r2SCAN + T-matrix and Boltzmann transport run on 3C-SiC (F-43m), Cu on C's site, charge +3, Cu relaxed off the site, like an interstitial beside a vacancy, no free-carrier scattering (remark: this method missed its lab check on dopants that give free carriers; the defect's scattering is probably a little low; may not be converged in the phonon mesh) finished: lattice thermal conductivity at 300 K (1e17 defects/cm³) = 501 W/(m K), lattice thermal conductivity at 300 K (1e18 defects/cm³) = 472 W/(m K), lattice thermal conductivity at 300 K (1e19 defects/cm³) = 353 W/(m K), lattice thermal conductivity at 300 K (1e20 defects/cm³) = 179 W/(m K)